Calculated properties

Within PBEsol, monolayer GeS in the SnS structure (-2% equibiaxial strain, relaxation seeded with a polar structure) (remark: not checked against measurements) is found to have an armchair component of the 2D stress (tension taken as positive) of -1.26 N/m and a 2D stress in the zigzag direction (tensile positive) of -1.89 N/m.
Within r2SCAN+rVV10, an SnS-type monolayer of SnS (at -2% strain along the armchair axis with the other axis held, relaxed from a polar start) (remark: not checked against measurements) is found to have an armchair component of the 2D stress (tension taken as positive) of -0.31 N/m and a 2D stress in the zigzag direction (tensile positive) of -0.33 N/m.
an SnS-type monolayer of SnSe (at +2% biaxial strain, relaxed from a polar start) was studied in PBEsol (remark: not checked against measurements), where its armchair component of the 2D stress (tension taken as positive) equals 0.99 N/m and its 2D stress in the zigzag direction (tensile positive) equals 1.33 N/m.
monolayer GeSe in the SnS structure (ε$_{zigzag}$ = -2%, armchair axis fixed, relaxed from a polar configuration) was studied in LDA (remark: not checked against measurements), where its armchair component of the 2D stress (tension taken as positive) equals -0.58 N/m and its 2D stress in the zigzag direction (tensile positive) equals -1.33 N/m.
Within LDA, monolayer SnTe in the SnS structure (+4% equibiaxial strain, relaxation seeded with a polar structure) (remark: not checked against measurements) is found to have an armchair component of the 2D stress (tension taken as positive) of 1.82 N/m and a 2D stress in the zigzag direction (tensile positive) of 2.32 N/m.